According to r²SCAN, Lu₆Ni₂In [Immm] has a calculated bandgap energy of 0.00 eV.
According to GGA-PBE, Cs₂CuBSe₃ [C2/c] has an average volume per atom of 39.5 Å³ per atom.
According to r²SCAN, WNi₄Os₃ [P-6m2] has a ρ of 16.09 g/cc, an energy above the convex hull of competing phases of 148 meV atom⁻¹, an energy of cohesion of 6.26 eV/atom and a total DOS at the Fermi energy of 0.91 per eV per atom.
At the r²SCAN level, Ca3Mn2N2F4 [Immm] shows a net spin moment of 0.00 Bohr magnetons per atom.
According to HSE06, cinnabar-type mercury selenide has a calculated bandgap energy of 1.77 eV. Measurements on HgSe (F-43m) find a band gap of 0.0 eV (zero-gap material).
At the r2SCAN+rVV10 level, Rb₂Al₂Sb₂O₇ [P-3m1] shows a ρ of 4.19 g/cc, an energy above the convex hull of competing phases of -39 meV atom⁻¹ and an energy of cohesion of 5.03 eV/atom.
According to r²SCAN, orthorhombic MgGeN2 [Pna21] has a ρ of 4.42 g/cc, an energy above the convex hull of competing phases of -255 meV atom⁻¹ and an energy of cohesion of 4.53 eV/atom. When MgGeN2 (Pna21) is measured, the density is 4.41 g/cm³ (X-ray density, X-ray powder diffraction).
According to r²SCAN, Ru₂VGa [R-3m] (treated as non-magnetic) has a ρ of 9.99 g/cc and an energy of cohesion of 5.49 eV/atom.
At the r²SCAN level, La₄B₂Cl₅ [Immm] (treated as non-magnetic) shows an average volume per atom of 26.9 Å³ per atom.
At the r²SCAN level, Ni₆Ge₂Si [P-62m] shows a K0 of 186 GPa.
At the GGA-PBE level, Sc₃SnB₄ [P-6m2] shows a shear modulus of 108 GPa and a Young's modulus of 256 GPa.
According to r²SCAN, thallium gallium telluride [I4/mcm] has a ρ of 6.92 g/cc, an energy above the convex hull of competing phases of -70 meV atom⁻¹ and an energy of cohesion of 2.82 eV/atom.
At the r²SCAN level, MgRuB [Fddd] shows a ρ of 5.78 g/cc, an energy above the convex hull of competing phases of 21 meV atom⁻¹, an energy of cohesion of 5.01 eV/atom and a total DOS at the Fermi energy of 0.22 per eV per atom.
According to r²SCAN, KHgCd [Pnma] has a net spin moment of 0.00 Bohr magnetons per atom.
According to r²SCAN, Ca₄EuO₅ [P4/nmm] has a formation energy from the elements of -3.16 eV/atom.
At the r²SCAN level, Ti₃Ru₃Ge₂Si [P-62m] shows an average volume per atom of 14.6 Å³ per atom.